- Ba3Ti2ZrO9 [Cmmm, no. 65]: DFT (PBEsol) density ρ 6.193 g/cm3, mean nearest-neighbour (NN) spacing 2.152 Å, unit-cell parameter a 5.714 Å, b lattice parameter 17.14 Å, lattice parameter c 4.068 Å, average Zr-site bond length (6 nearest neighbors) 2.076 Å
- V2C [P-3m1]: DFT (PBE) density ρ 5.789 g/cm3, mean nearest-neighbour (NN) spacing 2.022 Å, unit-cell parameter a 2.888 Å, lattice parameter c 4.523 Å, average V-site bond length (3 nearest neighbors) 2.022 Å; vs lab value: density = 5.75 g/cm³ (Mo2C type, x-ray), a = 2.9, c = 4.587 Å (Mo2C type)
- PtAl4 [Ccce]: DFT (PBEsol) density ρ 5.786 g/cm3, mean nearest-neighbour (NN) spacing 2.537 Å, unit-cell parameter a 5.452 Å, b lattice parameter 11.54 Å, lattice parameter c 5.531 Å, average Pt-site bond length (8 nearest neighbors) 2.555 Å
- CrNbS4 [Cmmm], spins alternating (001) planes: DFT (PBEsol) density ρ 4.165 g/cm3, mean nearest-neighbour (NN) spacing 2.322 Å